{"compound": "MgCd2S3", "space_group": "Cmc2_1, #36", "system": "(010) slab, 3.5 Å film", "method": "HSE06", "electron affinity (EA) [eV]": 3.0}